the gas-phase insertion Ru(CH3)Cp(CO)2 + SiF2 → Ru(SiF2CH3)Cp(CO)2 by r2SCAN-D4 on a saddle from the learned potential OrbMol-v2 (remark: not checked against measurements; DFT didn't confirm this saddle) => ΔE$_{el}$(separated reactants → TS) for step 2 of 2 on the singlet potential energy surface 7.3 kJ mol⁻¹
gas-phase ligand exchange VOCl3 + Al(N(CH3)2)3 → VO(N(CH3)2)Cl2 + Al(N(CH3)2)2Cl by PW6B95-D3(BJ) on a saddle from the learned potential OrbMol-v2 (remark: not checked against measurements; DFT didn't confirm this saddle) => ΔE$_{el}$(separated reactants → TS) for step 2 of 2 on the singlet potential energy surface -125.2 kJ mol⁻¹
the gas-phase oxidative addition IrCp + CH4 → IrH(CH3)Cp by r2SCAN-D4 on a saddle from the learned potential OrbMol-v2 (remark: not checked against measurements; DFT didn't confirm this saddle; strong spin-orbit coupling is left out) => ΔE$_{el}$(separated reactants → TS) for step 1 of 2 on the singlet potential energy surface 27.3 kJ mol⁻¹, transition-state electronic energy relative to the separated reactants, triplet path, step 1 of 2 7.1 kJ mol⁻¹
gas-phase silylation TaCp(CO)4 + SiH4 → Ta(SiH3)(CO)4 + CpH by ωB97M-V on a saddle from the learned potential OrbMol-v2 (remark: not checked against measurements; DFT didn't confirm this saddle) => saddle-point electronic energy on the singlet PES relative to the reactant asymptote 352.2 kJ mol⁻¹
the gas-phase ligand exchange Co(Me-amd)2 + SiH2Cl2 → Co(Me-amd)Cl + SiH2ClN(C(CH3)(NCH3))(CH3), Me-amd: N,N'-dimethylacetamidinate by PBE0-D3(BJ) on a saddle from the learned potential OrbMol-v2 (remark: not checked against measurements; DFT didn't confirm this saddle) => transition-state electronic energy relative to the separated reactants (quartet path, step 1 of 2) -27.1 kJ/mol
gas-phase ligand exchange Nb((CH3)3CN)(N(CH3)2)3 + SiH(CH3)3 → NbH((CH3)3CN)(N(CH3)2)2 + Si(CH3)3(N(CH3)2) by ωB97M-V on a saddle from the learned potential OrbMol-v2 (remark: not checked against measurements; DFT didn't confirm this saddle) => saddle-point electronic energy on the singlet PES relative to the reactant asymptote 31.5 kJ mol⁻¹